{"formula": "C20H16Br2CuN8O8", "sg": "P-1", "xc": "r²SCAN+rVV10", "enthalpy of formation [eV/atom]": -0.30}